Computed values

## amorphous SiO2 with 4.1 OH per nm², Si atom (in SiH3; bonded to 3 H, and to O of the surface) of the adsorbed product of the step O-H* + Si2H6 → O-SiH3* + SiH4, coverage 0.69 per nm²
r2SCAN ΔSCF on r2SCAN+rVV10 geometries results
remark: its lab check passed, but had no case like this; one small patch, and a learned potential made the glass; the surface is metastable, as it has a lower form; the product may have lower forms
Si 2p3/2 core-electron binding energy (CEBE) from the adsorbate-free substrate's vacuum level on a scale anchored to one measured line: 107.37 eV
Si 2p3/2 core-level shift with respect to the substrate line: -1.49 eV
ΔBE_initial(Si 2p3/2) vs. substrate peak: -1.65 eV
Si 2p3/2 final-state shift vs. the substrate line: 0.16 eV

## clean Si(100)-p(2×2) surface with asymmetric dimers, surface Si atom (bonded to 3 Si, and to O of the adsorbate; 0.5 Å below the adsorbate-free surface's top heavy atom) beside intact adsorbed Mo(CO)6, coverage 0.85 per nm²
r2SCAN ΔSCF on r2SCAN+rVV10 geometries results
remark: its lab check passed, but had no case like this; at best metastable, as a reacted form is lower
Si 2p3/2 core-electron binding energy (CEBE) from the adsorbate-free substrate's vacuum level on a scale anchored to one measured line: 104.89 eV
Si 2p3/2 core-level shift with respect to the substrate line: 0.65 eV
ΔBE_initial(Si 2p3/2) vs. substrate peak: 0.56 eV
Si 2p3/2 final-state shift vs. the substrate line: 0.09 eV